Formula, Space group, Case, Method, Remark, Result
magnesium oxide (MgO), -, silver at an interstitial site (Agᵢ), HSE, -, ε(+3/+2) − Ev 0.16 eV; Ec − ε(+3/+2) 6.38 eV; ε(+2/+1) − Ev 0.84 eV; Ec − ε(+2/+1) 5.70 eV; ε(+1/0) − Ev 5.64 eV; Ec − ε(+1/0) 0.90 eV
orthorhombic vanadium fluoride (VF₅), Pnma, "(101) face, top layer 3 F, then V (out of VF), 2 F, 2 F, F (out of VF), VF₂ and F, from the bulk band edges", HSE, -, electron affinity (EA) 6.9 eV
monoclinic aluminum chloride (AlCl₃), C2/m, "(010) face, top layer 2 Cl, then Al, from the bulk band edges", HSE, -, valence band maximum below the vacuum level 9.9 eV
orthorhombic calcium indium phosphide (Ca₃InP₃), Pnma, "oxygen at the phosphorus position (O_P), 4c lattice site at (0.1, 0.25, 0.89) in reduced coordinates", r2SCAN with HSE06 band edges, further charges may be stable, ε(+1/-1) − Ev 0.66 eV; Ec − ε(+1/-1) 1.01 eV
monoclinic Sc₃Zr₂Co₂ intermetallic, C2/m, "(001) face, top layer Sc, then Co", r²SCAN, -, isotropic part of the surface stress tensor (positive for tension) 0.9 N/m
orthorhombic calcium zirconium sulfide (Ca₂ZrS₄), Pbam, "(100) face, top layer S, then S and Ca", r²SCAN, -, change in distance of the outermost S atoms from the slab midplane on relaxation -0.10 Å
TaNbC, C2/m, "(20-1) surface, ending in Nb over C", r²SCAN, -, γ_surf 2.6 J/m^2
monoclinic AgMo₃O₁₄P₂(101̄) surface, P2₁/m, "top layer O, then MoO₃, from the bulk band edges", r2SCAN+U, -, electron affinity (EA) 5.3 eV